Simulation summary

| compound | space group | system | theory | remark | result |
|---|---|---|---|---|---|
| Ti2Mo8Ge3Si3 | P1 | neutral Ti vacancy, 32-atom cell | HSE06 hybrid DFT | - | density of states within about 0.4 eV of the Fermi energy 0.420 states/eV per atom |
| CuSbSnS4 | Imma | - | HSE06 hybrid DFT | doubtful: the average over energy may be far from the value at the Fermi level itself, and can even change the other way | density of states within about 0.4 eV of the Fermi energy 0.119 states/eV per atom |
| HfMoN2 | P-6m2 | W substituting for Hf, 12.5% W | r2SCAN meta-GGA | - | density of states within about 0.4 eV of the Fermi energy 0.404 states/eV per atom |
| ScZr$_{6}$N$_{8}$ | Fm-3m, #225 | neutral vacancy on the N sublattice (6-fold site), 30-atom supercell | HSE06 hybrid DFT | - | density of states within about 0.4 eV of the Fermi energy 0.152 states/eV per atom |
| CaYRhGa | Amm2 | - | TASK | - | density of states within about 0.4 eV of the Fermi energy 0.611 states/eV per atom |
| Mg$_{9}$LaSc$_{2}$ | C2/m, #12 | substitutional Ti impurity at the Sc site, substituted fraction x = 1/6 | DFT-LDA | - | density of states within about 0.4 eV of the Fermi energy 0.848 states/eV per atom; spin polarisation in the vicinity of the Fermi level 3.67 %; total spin magnetic moment of the cell 2.975 μ_B; maximum local spin moment 2.053 μ_B |
| HfIr$_{4}$Al$_{3}$ | P4/mmm, #123 | neutral vacancy on the Ir sublattice, 32-atom supercell | HSE06 hybrid DFT | - | density of states within about 0.4 eV of the Fermi energy 0.235 states/eV per atom |
| HfTa$_{2}$AlC$_{2}$ | P6$_{3}$/mmc, #194 | substitutional Ti impurity at the Hf site, dopant: Ti, 25% | DFT-LDA | - | density of states within about 0.4 eV of the Fermi energy 0.280 states/eV per atom |